{"compound": "zinc-blende ZnS", "space_group": "F-43m", "system": "Ni on Zn's site", "method": "r²SCAN with HSE06 band edges", "remark": "such peaks were too low in GaN; this method missed its lab check on levels", "emission peak if radiative (hole capture at charge -1) [eV]": 2.03}
{"compound": "zircon (ZrSiO4)", "system": "Co interstitial", "method": "r²SCAN with HSE06 band edges", "remark": "a lower state may be missing; such peaks were too low in GaN", "emission peak if radiative (electron capture at charge +2) [eV]": 2.63}
{"compound": "tetragonal GeO2", "system": "Co interstitial", "method": "r²SCAN with HSE06 band edges", "remark": "a lower state may be missing; an unsure finite-size correction; such peaks were too low in GaN", "emission peak if radiative (electron capture at charge +3) [eV]": 0.86}
{"compound": "tetragonal InAlP2", "space_group": "P-4m2", "system": "Rh incorporated on the In sublattice", "method": "r²SCAN with HSE06 band edges", "remark": "such peaks were too low in GaN", "emission peak if radiative (hole capture at charge -1) [eV]": 1.12}
{"compound": "ferroelectric LiNbO3", "system": "Pb incorporated on the Li sublattice", "method": "r²SCAN with HSE06 band edges", "remark": "such peaks were too low in GaN", "emission peak if radiative (electron capture at charge +2) [eV]": 1.74}
{"compound": "InAl3P4", "space_group": "P-43m", "system": "Cu on In's site, an ordered alloy", "method": "r²SCAN with HSE06 band edges", "remark": "such peaks were too low in GaN; this method missed its lab check on levels", "emission peak if radiative (hole capture at charge -2) [eV]": 1.16}
{"compound": "GaAlSb2", "space_group": "P-4m2", "system": "Ni on Ga's site, an ordered alloy", "method": "r²SCAN+rVV10 with HSE06 band edges", "remark": "such peaks were too low in GaN; this method missed its lab check on levels", "emission peak if radiative (electron capture at charge 0) [eV]": 0.55}
{"compound": "cubic La2O3", "space_group": "Ia-3", "system": "Sn on La's site, on the 8a site with 6 O neighbours at a mean 2.45 Å", "method": "r²SCAN with HSE06 band edges", "remark": "such peaks were too low in GaN; this method missed its lab check on levels", "emission peak if radiative (hole capture at charge -3) [eV]": 3.63}
{"compound": "luzonite Ga3AlAs4", "space_group": "P-43m", "system": "Mo incorporated on the Ga sublattice, ordered alloy", "method": "r²SCAN with HSE06 band edges", "remark": "such peaks were too low in GaN", "emission peak if radiative (hole capture at charge 0) [eV]": 0.85}
{"compound": "monoclinic GaAl7N8", "space_group": "Cm", "system": "Ba incorporated on the Al sublattice, chemically ordered alloy, 2a site, 4 N neighbors, mean bond length 1.90 Å", "method": "r²SCAN with HSE06 band edges + a polaron self-interaction correction", "remark": "such peaks were too low in GaN; this method missed its lab check on levels", "emission peak if radiative (electron capture at charge 0) [eV]": 2.62}
{"compound": "GaAl3P4", "space_group": "P-43m", "system": "vanadium (V, which isn't a vacancy) on Al's site, an ordered alloy", "method": "r²SCAN with HSE06 band edges", "remark": "such peaks were too low in GaN; this method missed its lab check on levels", "emission peak if radiative (electron capture at charge +1) [eV]": 1.77}
{"compound": "orthorhombic MgZnO2", "space_group": "Pmc21", "system": "Ru incorporated on the Zn sublattice, ordered alloy", "method": "r²SCAN with HSE06 band edges", "remark": "such peaks were too low in GaN", "emission peak if radiative (hole capture at charge +1) [eV]": 0.83}
{"compound": "orthorhombic PbZrO3", "system": "Co incorporated on the Pb sublattice, 4g Wyckoff position, first coordination shell of 4 oxygen atoms at an average distance of 2.50 Å", "method": "r²SCAN with HSE06 band edges", "remark": "such peaks were too low in GaN; this method missed its lab check on levels", "emission peak if radiative (electron capture at charge +1) [eV]": 1.37}
{"compound": "cristobalite-like GeSe2", "space_group": "I-42d", "system": "Nb on Ge's site", "method": "r²SCAN+rVV10 with HSE06 band edges", "remark": "such peaks were too low in GaN; this method missed its lab check on levels", "emission peak if radiative (electron capture at charge +1) [eV]": 1.35}
{"compound": "tetragonal PbTiO3", "space_group": "P4mm", "system": "Ag interstitial", "method": "r²SCAN with HSE06 band edges", "remark": "a lower state may be missing; such peaks were too low in GaN", "emission peak if radiative (electron capture at charge +3) [eV]": 1.42}
{"compound": "cubic Mg3CdTe4", "space_group": "P-43m", "system": "Sn incorporated on the Te sublattice, ordered alloy", "method": "r²SCAN+rVV10 with HSE06 band edges", "remark": "such peaks were too low in GaN", "emission peak if radiative (electron capture at charge +2) [eV]": 0.76}